First-principles data

Within PBE0-D4//rev-vdW-DF2, the sublimation 1/2 Zr2(NMe2)6I2(s) → ZrC6H18IN3(g) (molecular crystal, space group P-1, 2 formula units per primitive cell) (remark: the same calculation in rev-vdW-DF2 missed its lab check on differences between like compounds) is found to have a sublimation energy excluding zero-point and thermal contributions of 107.6 kJ/mol and a ΔH_sub(298 K) estimated as ΔE_static − 2RT of 102.7 kJ/mol. Within r²SCAN-D4//rev-vdW-DF2, solid Ga(C5H10NOS)3 (C5H10NOS has SMILES CCN(CC)C(=O)[S-]) (molecular crystal, space group P-1, 2 formula units per primitive cell, hypothetical packing copied from the In analogue) (remark: the same calculation in rev-vdW-DF2 missed its lab check on differences between like compounds) is found to have a sublimation energy excluding zero-point and thermal contributions of 158.2 kJ/mol, a ΔH_sub(298 K) estimated as ΔE_static − 2RT of 153.2 kJ/mol and a DFT-D4 dispersion term in the electronic sublimation energy of 100.5 kJ/mol. Within r²SCAN+rVV10//rev-vdW-DF2, the sublimation 1/2 Zn2(C14H25N2Si)2(Me)2(s) → ZnC15H28N2Si(g) (C14H25N2Si has SMILES CC(C)C(C)(C)[Si](C)(C)[N-]Cc1ccccn1) (molecular crystal, space group P21/c, 2 formula units per primitive cell) (remark: the same calculation in rev-vdW-DF2 missed its lab check on differences between like compounds) is found to have a sublimation energy excluding zero-point and thermal contributions of 158.7 kJ/mol and a ΔH_sub(298 K) estimated as ΔE_static − 2RT of 153.7 kJ/mol. solid In(CH2tBu)(acac)(Me) (CH2tBu has SMILES CC(C)(C)[CH2-]) (molecular crystal, space group P21/c, 4 formula units per primitive cell) was studied in r²SCAN-D4//rev-vdW-DF2 (remark: the same calculation in rev-vdW-DF2 missed its lab check on differences between like compounds), where its sublimation energy excluding zero-point and thermal contributions equals 104.7 kJ/mol, its latent heat of sublimation at 298 K equals 99.2 kJ/mol and its DFT-D4 dispersion term in the electronic sublimation energy equals 59.1 kJ/mol.